First-principles data

Calculations on a primary knock-on oxygen atom in hafnium dioxide (HfO2) (monoclinic (baddeleyite), β = 99° with a < b < c, 3-coordinated by Hf, N = 192, T = 0 K, recoil direction d = [1 -0.98 0.34], 17° from the direction to a bonded neighbour, 0.6 Å miss distance from the Hf atom 2.0 Å ahead, one trajectory, recoil energy 42.8 eV) with r2SCAN molecular dynamics (remark: the pseudopotentials are a few % off in the closest collision) yield a recoil atom displacement after 2.48 fs of 0.55 Å, a recoil atom displacement after 4 fs of 0.84 Å, a recoil atom displacement after 5.71 fs of 1.03 Å, a recoil atom displacement after 8.58 fs of 1.07 Å, a recoil atom displacement after 12.23 fs of 1.28 Å and a recoil atom displacement after 18.44 fs of 2.03 Å.